Calculated properties

Within DFT-PBEsol, the neutral Vac_S defect (site 1 of 2) in a sheet of Pt2 S1 Se3 (36 atoms per supercell, pure elements as reference) is found to have a ΔEf of 2.08 eV.
The Zn_Ge defect in Ag1 Ba1 Ge2 Mg1 (space group No. 119) (1 out of 18) was studied in DFT-PBEsol, where its energy of substitution equals 0.67 eV.
M-GdNbO₄ was studied in AM05+U+SOC, where its maximum site-projected spin moment equals 6.820 μB and its maximum absolute local orbital moment equals 0.009 μB.
Within BEEF-vdW, Cd2 S2 Te1 Zn1 (010) (space group No. 8) (d_slab = 8.3 Å) is found to have an EA of 4.19 eV.
Within r²SCAN+rVV10, Ba2 F6 Ni1 (0001) (space group No. 164) (d_slab = 9.0 Å) is found to have a surface energy of 0.61 J/m^2.
A (112̄0) slab of Ag1 Al2 Au2 Sr1 (thickness ≈ 9 Å) was studied in mBEEF, where its work function Φ equals 4.17 eV.
The neutral Pd_Sn defect in Ca1 Pd2 Sn1 (space group No. 59) (32 atoms per supercell, pure elements as reference) was studied in DFT-HSE06 (remark: doubtful: it includes the strain energy of another functional's geometry), where its ΔEf equals 1.27 eV.
Within AM05, Co1 Ni2 W1 (space group No. 119) is found to have a density of states N(E) averaged over approximately EF ± 0.4 eV of 0.824 states/eV per atom.
A neutral O vacancy in Ti5Si3O (space group P63/mcm) (36-atom cell) was studied in DFT-r2SCAN, where its average outward displacement of the defect's nearest neighbors equals 0.029 Å and its max. displacement of host atoms equals 0.079 Å.
Within DFT-r2SCAN, the (101) surface of U2SbN2 (space group I4/mmm) (7.3 Å film) is found to have a work function Φ of 2.58 eV.
In4 S3 Se3 (100) (space group No. 5) (d_slab = 14.7 Å) was studied in DFT-HSE06, where its calculated energy gap equals 1.17 eV.
The Cu_Pd defect in Pd1 V5 (space group No. 12) (1 out of 4) was studied in DFT-r2SCAN, where its a equals 4.355 Å, its unit cell dimension b equals 12.22 Å, its unit-cell edge length c equals 3.002 Å, its mean dopant–neighbour distance over the 14 closest atoms equals 2.765 Å and its volume change per atom equals -0.822 %.
The Ti_Li defect (site 2 of 2) in hexagonal LiO (space group No. 194) (1 out of 16) was studied in DFT-PBEsol, where its total magnetization of the cell equals 3 μB and its maximum site-projected spin moment equals 0.363 μB.
The neutral N_As defect in Al1 As1 Ga3 N3 (space group No. 8) (32-atom supercell) was studied in DFT-r2SCAN, where its average outward displacement of the defect's nearest neighbors equals -0.288 Å and its max. displacement of host atoms equals 0.345 Å.
Within optB88-vdW, C2 N2 Ti5 V3 (space group No. 8) is found to have a density of states N(E) averaged over approximately EF ± 0.4 eV of 0.604 states/eV per atom.
Within TM, Ag2 Au3 In1 (001) (space group No. 10) (d_slab = 12.8 Å) (remark: doubtful: it includes the strain energy of another functional's geometry) is found to have a surface energy of 1.10 J/m^2.